Calculated properties

[DD-r2SCANH] magnesium orthogermanate (space group I4̄2d), under biaxial strain of -1.5% in the (001) plane: calculated band gap = 7.04 eV; vs observed: Mg2GeO4 (spinel, Fd-3m): optical gap = 5.1 eV (film, spectroscopic ellipsometry)
[PBEsol] In₃B₂AsSb₄ (space group Imm2): calculated band gap = 0.00 eV
[PBE0] SnPb₇S₆Se₂ (space group P2/m), under biaxial strain of +3% in the (100) plane: calculated band gap = 1.09 eV
[PBEsol+DMFT] Mn₃Nb₂Ti (space group P4/mmm): calculated band gap = 0.00 eV
[HSE06] BiSnAg₄ (space group F4̄3m): calculated band gap = 0.00 eV
[HSEsol] NiPS3 (space group C2/m), +3% uniaxial strain along [100]: calculated band gap = 2.65 eV; vs observed: unstrained NiPS3 (monoclinic, C2/m): band gap = 1.6 eV (approximate)
[HSE06] SnTa₄C₂As (space group P6̄m2), under biaxial strain of +2.4% in the (0001) plane, other dimensions fixed: calculated band gap = 0.00 eV
[HSE06] Rb2WBr6 (space group Fm-3m), on the lattice of Rb2UBr6: calculated band gap = 0.00 eV